First-principles data

formula; space group; system; functional; photon energy at α = 1 × 10⁴ cm⁻¹ [eV]
NaSnTeI; Pmm2, no. 25; gap: G0W0, wavelength: 1064, thickness: 500; r²SCAN+rVV10 with independent particles and G0W0's gap, where absorption reaches 1 per μm; 0.71